elemental silicon, complex formed by the C interstitial and the F interstitial, net spin 1 μB at charge 0 and 0 μB at charge -1 by DD-r2SCAN + one-dimensional multiphonon theory with HSE06 coupling (remark: from an extrapolated curve; other routes probably dominate; such values missed their lab check badly, and real capture can be far faster) → direct non-radiative multiphonon capture cross-section for holes at 300 K, defect initially in charge state -1 3.8e-22 cm²